Simulation summary

Calculations on Co$_\text{Fe}$[0] in tetragonal FeCo$_2$Pt (space group P4/mmm) (32-atom cell) with BEEF-vdW yield a density of states within about 0.4 eV of the Fermi level of 0.999 states/eV per atom, a spin polarisation near the Fermi level of -60.42 %, a net spin moment of the cell of 51.95 μB and a largest spin moment on one atom of 2.856 μB.

With PBEsol, we obtain for O$_\text{i}$[0] in tetragonal MnGaSi (space group I4/mmm) (30-atom cell) a density of states within about 0.4 eV of the Fermi level of 0.606 states/eV per atom.